monolayer CdCl2 on monolayer SnSe2 in antiparallel AbC AcB stacking (site order bottom to top, uppercase = anion, coherently strained layers) was studied in DFT-LDA (remark: not checked against measurements), where its van der Waals gap (distance between facing atomic planes) equals 2.954 angstrom, its electrostatic potential step Δφ across the slab (vacuum above minus below) equals 106.1 mV, its ω_shear (rigid layers) equals 15.4 cm⁻¹ and its rigid-layer LBM frequency equals 29.6 cm⁻¹.

Within HSE06 ΔSCF on r²SCAN geometries, the S_C–B_C pair in cubic diamond (C) (charge -1, atom: S with 3 C at 1.73 to 1.75 Å and 1 B at 1.75 Å, part of the defect) (remark: such values missed their lab check, which had only other elements; one k-point can split like atoms by about 0.3 eV) is found to have a S 2p core-level binding energy shift relative to substitutional S on the C site in charge state +2 of -7.09 eV.

the aqueous reaction H2O + In(NH2)2(NH3)(NHIn(NH2)2(NH3)) → In(OH)(NH2)2(NH3) + In(NH2)3(NH3) (undissociated molecules at 1 mol/L in pure water, no explicit solvent) was studied in ωB97M-V/C-PCM//B3LYP-D4 (remark: checked against only a few measurements), where its ΔG of reaction (25 °C) equals -21.2 kJ/mol.

An O atom (bonded to 1 In and 3 Zn at 1.93 to 2.13 Å) in amorphous In-Zn oxide (In:Zn = 1:5) (defect-free, quenched sample 5) was studied in LAK on r²SCAN geometries (remark: such values missed their lab check; a learned potential made the glass), where its oxygen-17 quadrupolar coupling C_Q equals -0.72 MHz.